Calculated properties

## Ru(CO)4* on NH-precovered Ru(0001), 7.9 NH nm⁻², 1.02 nm² cell
rev-vdW-DF2 results
remark: this method missed its lab check on clean surfaces; a ligand is bound by another atom than usual; the layer rearranges into a higher form than its reference, and a lower one may exist
adsorbate binding energy (negative = attractive): -3.52 eV